Crystal, Symmetry, Functional, Density [g/cm³], Energy above competing phases [meV/atom], Cohesive energy [eV/atom]
monoclinic Cs2NaVO4, P2_1/m, r²SCAN+rVV10, 4.44, -38, 4.80